Simulation summary

crystal  space group  case  method  lattice parameter a [Å]  c [Å]  ⟨d⟩ from the doped site to its 3 NNs [Å]  relative change in mean atomic volume [%]
hexagonal SrCuP  P63/mmc  Ge-for-P substitution (Ge_P), 1 out of 8  DFT (r2SCAN)  4.109  8.622  2.425  1.529